Computed values

Compound & Case & Method & Result \\
\hline
polar orthorhombic ZrO$_2$ with Ce substituting for 12.5% of the cations & zero pressure, one Zr$_{28}$Ce$_4$O$_{64}$ SQS & r²SCAN+rVV10 & mean Born effective charge of Ce 5.57 e; mean Born effective charge of Zr 5.43 e; mean Born effective charge of O -2.73 e \\
polar orthorhombic (Pca21) HfO2 with Ce on 6.25% of the cation sites & (111) film at -2% biaxial strain, one quasi-random Hf30Ce2O64 cell & r²SCAN+rVV10 & mean Born effective charge of Ce 5.50 e; mean Born effective charge of Hf 5.24 e; mean Born effective charge of O -2.63 e \\
Ce-substituted polar orthorhombic ZrO$_2$ (12.5% of cation sites) with plane-by-plane dopant filling of adjacent cation planes normal to the Pca2_1 c axis & Zr$_{28}$Ce$_4$O$_{64}$ supercell, cell shape and volume relaxed to zero stress & r²SCAN+rVV10 & mean Born effective charge of Ce 5.55 e; mean Born effective charge of Zr 5.44 e; mean Born effective charge of O -2.73 e \\
Ce-substituted HfO$_2$ (monoclinic, P21/c) with a Ce cation fraction of 6.25% & zero pressure, one Hf$_{30}$Ce$_2$O$_{64}$ SQS & r²SCAN+rVV10 & mean Born effective charge of Ce 5.45 e; mean Born effective charge of Hf 5.17 e; mean Born effective charge of O -2.59 e \\
tetragonal (P42/nmc) Hf0.5Zr0.5O2 with Ce on 6.25% of the cation sites & clamped to the polar phase's (001) plane at -1% biaxial strain, in its own lowest orientation, one quasi-random Hf15Zr15Ce2O64 cell & r²SCAN+rVV10 & mean Born effective charge of Ce 5.38 e; mean Born effective charge of Hf 5.35 e; mean Born effective charge of Zr 5.44 e; mean Born effective charge of O -2.70 e \\
Ce-substituted HfO$_2$ (monoclinic, P21/c) with a Ce cation fraction of 12.5% & epitaxially strained to the (111) plane of the polar phase at +2% biaxial strain, in its own lowest-energy orientation, single Hf$_{28}$Ce$_4$O$_{64}$ SQS & r²SCAN+rVV10 & mean Born effective charge of Ce 5.58 e; mean Born effective charge of Hf 5.22 e; mean Born effective charge of O -2.63 e \\
Ce-substituted ZrO$_2$ (monoclinic, P21/c) with a Ce cation fraction of 6.25% & epitaxially strained to the (001) plane of the polar phase at +2% biaxial strain, in its own lowest-energy orientation, single Zr$_{30}$Ce$_2$O$_{64}$ SQS & r²SCAN+rVV10 & mean Born effective charge of Ce 5.49 e; mean Born effective charge of Zr 5.33 e; mean Born effective charge of O -2.67 e \\